aminated monoclinic HfO2(001), with 3.8 bridging NH2 and 3.8 bridging OH per nm², F atom (in F2N; bonded to N; F-N 1.44 Å) of reacted NF3 (split into F2N (on N) and F (on Hf)), coverage 0.95 per nm²; r²SCAN ΔSCF on r²SCAN+rVV10 geometries (remark: its lab check passed, but had no case like this; the surface is metastable, as it has a lower form; other products may be lower; less sure, as electrons probably drifted into a level that the hole pulls down); F 1s BE (vs. E_vac of the adsorbate-free surface, one-point calibration to experiment): 691.20 eV